Simulation summary

Compound & Case & Theory & Remark & Result \\
\hline
thermal ALD of TiAl on Al-terminated γ-TiAl(110) from TiCpCl3, then AlH3(N(CH3)3) & doses: 10 Pa for 2 s then 100 Pa for 10 s, with 5 s purges & a mean-field microkinetic model on optB88-vdW//rev-vdW-DF2 (worse than guessing on published processes) & this model missed its lab check; the model has no sink for the precursor's carbon, so any that stays limits growth; no growth of TiAl, with solid TiC favoured; that may be false, as this functional puts deposition too far uphill; not yet steady & net Al growth per cycle (100 °C) 0.00 atoms/nm²; net Ti growth per cycle (100 °C) 0.00 atoms/nm² \\
polar Pca2₁ Hf$_{0.5}$Zr$_{0.5}$O$_2$ with cation-site La and anion-site F fractions of 12.5% and 6.25% respectively & σ = 0, Hf$_{14}$Zr$_{14}$La$_4$O$_{60}$F$_4$ SQS (one configuration), lowest path found for P reversal of 32 f.u., no constraint on the path & r2SCAN+rVV10 & - & volume per cation site (at the transition state) 35.40 Å³; computed band gap (at the transition state) 4.5 eV \\